Computed values

At the a mean-field microkinetic model on optB88-vdW//rev-vdW-DF2 (worse than guessing on published processes) level, thermal ALD of CoSi2 on Si-terminated CoSi2(111) from Co(tmeda)Cl2, then SiH3N(CH3)2 (doses: 10 Pa for 2 s then 100 Pa for 10 s, with 5 s purges, tmeda: tetramethylethylenediamine) (remark: this model missed its lab check; growth from the precursor alone may be false; the precursor already loosens a ligand as it lands; the model has no sink for the precursor's carbon, so any that stays limits growth; some by-products' volatility is assumed; saturation is unsure, as dense layers rebuild the surface; self-limited growth; the amount may depend on the film's assumed reach) shows a net growth per cycle (GPC) of Co at 300 °C of 14 atoms/nm², a net growth per cycle (GPC) of Si at 300 °C of 28 atoms/nm², a net growth per cycle (GPC) of Co at 400 °C of 20 atoms/nm² and a net growth per cycle (GPC) of Si at 400 °C of 41 atoms/nm².
At the a mean-field microkinetic model on r2SCAN+rVV10//rev-vdW-DF2 (worse than guessing on published processes) level, thermal ALD of CoSi on Co/Si-terminated CoSi(100) using Co(CO)₃(NO), Si₂Cl₆ and H₂ in sequence (doses: 10 Pa for 2 s then 100 Pa for 10 s then 100 Pa for 10 s, with 5 s purges) (remark: this model missed its lab check; growth from the precursor alone may be false; the model has no sink for the precursor's carbon, so any that stays limits growth; saturation is unsure, as dense layers rebuild the surface; the slab's lower magnetic state isn't used; self-limited growth, off the film's composition, with solid SiO2 favoured) shows a net growth per cycle (GPC) of Co at 200 °C of 4.2 atoms/nm² and a net growth per cycle (GPC) of Si at 200 °C of 0.37 atoms/nm².
At the a mean-field microkinetic model on rev-vdW-DF2 (worse than guessing on published processes) level, thermal ALD of cobalt films on Co(0001) from CoCl₂, with H₂ as the second reactant (doses: 10 Pa for 2 s then 100 Pa for 10 s, with 5 s purges) (remark: this model missed its lab check; growth may be false or begin too cold, as the functionals may put it too far downhill; unlimited, CVD-like growth from an endless supply of gas) shows a net growth per cycle (GPC) of Co at 400 °C of 11 atoms/nm².